Computed values

When the reaction GaCl(g) → GaCl* (adsorption of a growth species) on clean GaP(110) (1.25 nm² cell) is calculated with r2SCAN+rVV10, the shortest bond from the adsorbed Ga to the surface's P is 2.51 Å, the shortest bond from the adsorbed Ga to the surface's Ga is 2.68 Å and the shortest bond from the adsorbed Cl to the surface's Ga is 2.42 Å.